DFT results

When Cs2AuIn6 (space group No. 139) is calculated with r²SCAN+rVV10, the density is 6.52 g/cm³, the ΔE vs. competing phases is 54 meV per atom, the E_coh per atom is 2.60 eV per atom and the DOS(EF) is 0.52 per eV per atom.

We ran r²SCAN on Na2AlWO5F (space group Imma) and found that its density is 4.79 g/cm³, its ΔE vs. competing phases is 125 meV per atom and its E_coh per atom is 5.47 eV per atom.